Computed values

polar orthorhombic (Pca21) HfO2 with In on 3.12% of the cation sites and Ta on 3.12% of the cation sites, stress-free, one quasi-random Hf30InTaO64 cell, uniform polarization reversal with oxygen crossing the cation planes, through Pbcm by DFT (r2SCAN) (remark: the same calculation in r2SCAN+rVV10 missed its lab check; real films switch at far lower fields) -> intrinsic coercive field from the path's steepest slope (forward) 18.8 MV/cm, intrinsic coercive field from the path's steepest slope (backward) 19.1 MV/cm